{"formula": "Pb₄BaS₅", "sg": "#71", "xc": "r2SCAN+rVV10", "average volume per atom [Å^3/atom]": 27.5}
{"formula": "FeTaTi₃", "sg": "#12", "xc": "r²SCAN", "shear modulus G [GPa]": 53.4, "Young's modulus E [GPa]": 141, "lateral contraction ratio ν": 0.32, "theoretical density [g/cc]": 8.04, "bulk modulus [GPa]": 134, "A_U": 0.50}
{"formula": "CrV2Te6", "sg": "C2/m", "xc": "r2SCAN+rVV10", "vanadium site moment [μ_B]": 1.53, "chromium site moment [μ_B]": 2.98}
{"formula": "C₈H₂₂I₆N₂Sn₂", "sg": "#15", "xc": "r2SCAN+rVV10", "E_hull [meV per atom]": 34, "cohesive energy [eV atom⁻¹]": 3.76, "theoretical density [g/cc]": 3.31, "energy of formation including the spin-orbit interaction [eV atom⁻¹]": -0.302}
{"formula": "GaMo₂Ti₃", "sg": "#123", "xc": "r²SCAN", "shear modulus G [GPa]": 38.1, "Young's modulus E [GPa]": 106, "lateral contraction ratio ν": 0.39, "theoretical density [g/cc]": 7.10, "bulk modulus [GPa]": 157, "A_U": 1.6}
{"formula": "Hg₃Te₂I₂", "sg": "#15", "xc": "r2SCAN+rVV10", "VB1–VB2 splitting [eV]": 0.00}
{"formula": "PdTa₂", "sg": "#129", "xc": "r²SCAN", "average Bader charge of Ta [e]": 0.41, "average Bader charge of Pd [e]": -0.83}
{"formula": "Al2MoO6", "sg": "P42/mnm", "xc": "r²SCAN", "compression modulus [GPa]": 234}
{"formula": "C₂₀H₁₅NO", "sg": "#2", "xc": "r2SCAN+rVV10", "ΔH_f [eV atom⁻¹]": -0.02}
{"formula": "PuNp₂Rb₃S₆", "sg": "#12", "xc": "r2SCAN+rVV10", "neptunium site moment [μ_B]": 3.63, "plutonium site moment [μ_B]": 4.81}
{"formula": "UPrO₄", "sg": "#166", "xc": "r2SCAN+U", "electron effective mass m* [m_0]": 15.00}
{"formula": "CaKAsS₄", "sg": "#11", "xc": "r2SCAN+rVV10", "m_h* (∥ b) [m_0]": 0.56, "hole effective mass at 9 degrees from the direction perpendicular to the ab plane [m_0]": 4.6, "valence-band hole effective mass at an angle of 9° to a [m_0]": 7.9}
{"formula": "VAg₂LiS₄", "sg": "#121", "xc": "r²SCAN", "average Bader charge of Li [e]": 0.90, "average Bader charge of Ag [e]": 0.48, "average Bader charge of V [e]": 1.63, "average Bader charge of S [e]": -0.87}
{"formula": "Al₂IrHf", "sg": "#63", "xc": "r²SCAN", "Ir–Al nearest-neighbor distance [Å]": 2.50, "Hf–Ir nearest-neighbor distance [Å]": 2.73}
{"formula": "Ga₅ZnRh₆", "sg": "#65", "xc": "r²SCAN", "shear modulus G [GPa]": 93.1, "Young's modulus E [GPa]": 244, "lateral contraction ratio ν": 0.31, "theoretical density [g/cc]": 10.6, "bulk modulus [GPa]": 212, "A_U": 0.01}
{"formula": "CuCoLa₄", "sg": "#11", "xc": "r²SCAN", "unscreened free-carrier plasma energy ħω_p [eV]": 2.68, "smallest principal Drude plasma energy ħω_p [eV]": 2.35, "lowest volume plasmon energy E_p [eV]": 10.67, "plasmonic quality factor −ε_1/ε_2 at 633 nm": 0.35, "absorptance averaged over the solar spectrum in the opaque limit [%]": 35, "daylight transmission at 10 nm thickness [%]": 23}